When the second transition state in the aqueous cleavage of the B-N bond of B(OH)2-NHBH2 (a cluster model of boron nitride) by water (helped by H3PO4) (3 further explicit waters, etchant at 1 mol/L, associative path; at this point: 2 H transfers) is calculated with ωB97M-V/SMD//B3LYP-D4, the Wiberg bond index of the B–N bond to the leaving group is 0.66, the IAO atomic charge at the B centre is 0.87 e and the leaving-nitrogen IAO charge is -0.83 e.
We ran ωB97M-V/SMD//B3LYP-D4 on the third intermediate in the aqueous cleavage of the B-N bond of B(OH)2-NHSiH3 (a cluster model of SiBN) by F⁻ (3 further explicit waters, etchant at 1 mol/L, associative path; at this point: adduct) and found that its Wiberg bond index of the B–N bond to the leaving group is 0.52, its IAO atomic charge at the B centre is 0.88 e, its leaving-nitrogen IAO charge is -0.86 e and its Wiberg bond index of the newly formed B–F bond is 0.67.
When the second transition state in the aqueous cleavage of the B-N bond of B(OH)2-NHB(NH2)2 (a cluster model of boron nitride) by HF2⁻ (3 further explicit waters, etchant at 1 mol/L, associative path; at this point: 2 H transfers) is calculated with ωB97M-V/SMD//B3LYP-D4, the Wiberg bond index of the B–N bond to the leaving group is 0.76, the IAO atomic charge at the B centre is 0.89 e and the leaving-nitrogen IAO charge is -0.88 e.
We ran ωB97M-V/SMD//B3LYP-D4 on the second intermediate in the aqueous cleavage of the B-N bond of B(OH)2-NHBH2 (a cluster model of boron nitride) by H3PO4 (3 further explicit waters, etchant at 1 mol/L, associative path; at this point: adduct) and found that its Wiberg bond index of the B–N bond to the leaving group is 0.83, its IAO atomic charge at the B centre is 0.85 e and its leaving-nitrogen IAO charge is -0.80 e.
We ran ωB97M-V/SMD//B3LYP-D4 on the first intermediate in the aqueous cleavage of the B-N bond of B(OH)2-NHB(NH2)2 (a cluster model of boron nitride) by water (3 further explicit waters, in pure water, associative path; at this point: adduct) and found that its Wiberg bond index of the B–N bond to the leaving group is 0.86, its IAO atomic charge at the B centre is 0.85 e and its leaving-nitrogen IAO charge is -0.86 e.
When the second transition state for B–N bond cleavage in B(OH)2-NHSiH3 (SiBN cluster model) by HF in aqueous solution (3 further explicit waters, etchant at 1 mol/L, associative path; at this point: 2 H transfers) is calculated with ωB97M-V/SMD//B3LYP-D4, the Wiberg bond index of the B–N bond to the leaving group is 0.77, the IAO atomic charge at the B centre is 0.90 e and the leaving-nitrogen IAO charge is -1.01 e.
When the third intermediate in the aqueous cleavage of the B-N bond of B(OH)2-NHBH2 (a cluster model of boron nitride) by HF with H3O⁺ (3 further explicit waters, etchant at 1 mol/L, its parts already together, associative path; at this point: adduct) is calculated with ωB97M-V/SMD//B3LYP-D4, the Wiberg bond index of the B–N bond to the leaving group is 0.53, the IAO atomic charge at the B centre is 0.98 e, the leaving-nitrogen IAO charge is -0.77 e and the Wiberg bond index of the newly formed B–F bond is 0.76.
We ran ωB97M-V/SMD//B3LYP-D4 on the second transition state in the aqueous cleavage of the B-N bond of B(OH)2-NHB(NH2)2 (a cluster model of boron nitride) by OH⁻ (3 further explicit waters, etchant at 1 mol/L, associative path; at this point: H transfer) and found that its Wiberg bond index of the B–N bond to the leaving group is 0.67, its IAO atomic charge at the B centre is 0.85 e and its leaving-nitrogen IAO charge is -0.82 e.
When the first intermediate species in the splitting of the B–N linkage of B(OH)2–NHSiH3 (a molecular cluster model of SiBN) by HF attack in water (3 further explicit waters, etchant at 1 mol/L, associative path; at this point: adduct) is calculated with ωB97M-V/SMD//B3LYP-D4, the Wiberg bond index of the B–N bond to the leaving group is 0.81, the IAO atomic charge at the B centre is 0.90 e, the leaving-nitrogen IAO charge is -1.04 e and the Wiberg bond index of the newly formed B–F bond is 0.69.
When the first transition state in the aqueous cleavage of the B-N bond of B(OH)2-NHBH2 (a cluster model of boron nitride) by HF2⁻ (3 further explicit waters, etchant at 1 mol/L, associative path; at this point: B-F forms) is calculated with ωB97M-V/SMD//B3LYP-D4, the Wiberg bond index of the B–N bond to the leaving group is 0.84, the IAO atomic charge at the B centre is 0.88 e, the leaving-nitrogen IAO charge is -0.81 e and the forming-bond B–F Wiberg index is 0.32.
We ran ωB97M-V/SMD//B3LYP-D4 on the second transition state for B–N bond cleavage in the SiBN cluster model B(OH)2-NHSiH3 by HF and H3O⁺ in aqueous solution (3 further explicit waters, etchant at 1 mol/L, its parts already together, associative path; at this point: B-N breaks) and found that its Wiberg bond index of the B–N bond to the leaving group is 0.16, its IAO atomic charge at the B centre is 1.02 e and its leaving-nitrogen IAO charge is -0.97 e.
When INT2 for B–N cleavage by HF in the SiBN cluster model B(OH)2-NHSiH3 in aqueous solution (3 further explicit waters, etchant at 1 mol/L, associative path; at this point: adduct) is calculated with ωB97M-V/SMD//B3LYP-D4, the Wiberg bond index of the B–N bond to the leaving group is 0.61, the IAO atomic charge at the B centre is 0.94 e, the leaving-nitrogen IAO charge is -0.86 e and the Wiberg bond index of the newly formed B–F bond is 0.71.
We ran ωB97M-V/SMD//B3LYP-D4 on the second transition state in the aqueous cleavage of the B-N bond of B(OH)2-NHBH2 (a cluster model of boron nitride) by HF2⁻ (3 further explicit waters, etchant at 1 mol/L, associative path; at this point: H transfer) and found that its Wiberg bond index of the B–N bond to the leaving group is 0.65, its IAO atomic charge at the B centre is 0.93 e and its leaving-nitrogen IAO charge is -0.83 e.
We ran ωB97M-V/SMD//B3LYP-D4 on the first intermediate in the aqueous cleavage of the B-N bond of B(OH)2-NHSiH3 (a cluster model of SiBN) by acid hydrolysis with H3O⁺ (3 further explicit waters, etchant at 1 mol/L, associative path; at this point: adduct) and found that its Wiberg bond index of the B–N bond to the leaving group is 0.61, its IAO atomic charge at the B centre is 0.89 e and its leaving-nitrogen IAO charge is -0.84 e.
We ran ωB97M-V/SMD//B3LYP-D4 on the first transition state in the aqueous cleavage of the B-N bond of B(NH2)(OH)-NHB(NH2)2 (a cluster model of boron nitride) by OH⁻ (3 further explicit waters, etchant at 1 mol/L, associative path; at this point: B-O forms) and found that its Wiberg bond index of the B–N bond to the leaving group is 0.92, its IAO atomic charge at the B centre is 0.79 e, its leaving-nitrogen IAO charge is -0.85 e and its forming-bond B–O Wiberg index is 0.28.
When the second transition state in the aqueous cleavage of the B-N bond of B(OH)2-NHBH2 (a cluster model of boron nitride) by OH⁻ (3 further explicit waters, etchant at 1 mol/L, associative path; at this point: B-N breaks and H transfer) is calculated with ωB97M-V/SMD//B3LYP-D4, the Wiberg bond index of the B–N bond to the leaving group is 0.51, the IAO atomic charge at the B centre is 0.87 e and the leaving-nitrogen IAO charge is -0.82 e.
When the first intermediate in the aqueous cleavage of the B-N bond of B(NH2)(OH)-NHB(NH2)2 (a cluster model of boron nitride) by OH⁻ (3 further explicit waters, etchant at 1 mol/L, associative path; at this point: adduct) is calculated with ωB97M-V/SMD//B3LYP-D4, the Wiberg bond index of the B–N bond to the leaving group is 0.81, the IAO atomic charge at the B centre is 0.79 e and the leaving-nitrogen IAO charge is -0.88 e.
When the first transition state in the aqueous cleavage of the B-N bond of B(OH)2-NHBH2 (a cluster model of boron nitride) by HF (3 further explicit waters, etchant at 1 mol/L, associative path; at this point: B-F forms and H transfer) is calculated with ωB97M-V/SMD//B3LYP-D4, the Wiberg bond index of the B–N bond to the leaving group is 0.84, the IAO atomic charge at the B centre is 0.90 e, the leaving-nitrogen IAO charge is -0.82 e and the forming-bond B–F Wiberg index is 0.28.